Calculated properties

r2SCAN run on Cs₂AuTlI₆ (P4/mmm, no. 123) finished: ρ = 5.417 g cm⁻³, nearest-neighbor distance averaged over all atoms = 3.166 angstrom, cell length a = 6.081 angstrom, unit-cell parameter c = 11.84 angstrom, average nearest-neighbor distance at the 6-coordinate Tl site = 3.093 angstrom